Simulation summary

* mitrofanovite Pt3Te4 (R-3m), (10-11) surface, 10.3 Å film: PBE mean distance to the nearest neighbour 2.628 Å, distance between the film's outermost nuclei 9.654 Å, shortest distance between two atoms 2.596 Å